Calculated properties

Q: What does BEEF-vdW on rescaled rev-vdW-DF2 geometries give for Mo(100) with one top-layer Mo atom replaced by W (remark: the same calculation in rev-vdW-DF2 missed its lab check on pure metals; a whole plane shifted sideways, so it may depend on the slab's size)?
A: The energy to replace one molybdenum atom with tungsten using the elemental solids as reservoirs is 0.42 eV and the E_segr from a like site at 4.6 Å depth to this site (negative if exothermic) is 0.40 eV.